Computed values

(010)-oriented ordered Hf₀.₅Zr₀.₅O₂ surface in Pc, thickness t = 10.1 Å; HSE06@PBE; ionization energy: 8.23 eV
SnPbO₂ in I4̄m2, two-dimensional (2D) nanosheet, layer count 2; HSE06; ionization energy: 4.71 eV
In2GaAlAs3P in Cm, (010) surface, 10.3 Å film; PBEsol; ionization energy: 5.11 eV
SnSSe in P3m1, two-dimensional (2D) nanosheet, layer count 5; r2SCAN+rVV10 (remark: doubtful); ionization energy: 6.53 eV
(100)-oriented GaIn₂As₃ surface in I4̄m2, thickness t = 8.4 Å; PBEsol; ionization energy: 4.88 eV
3R-MoSe₂ in R3m, two-dimensional (2D) nanosheet, layer count 4; HSE06@PBE (remark: doubtful); ionization energy: 4.89 eV
wurtzite BP in P63mc, (11-20) surface, 4.7 Å film; r2SCAN; ionization energy: 5.94 eV
PbCl₂, Te incorporated on the Cl sublattice (TeCl) in a sheet, 4.17% Te substitution; HSE06 (remark: doubtful); ionization energy: 7.06 eV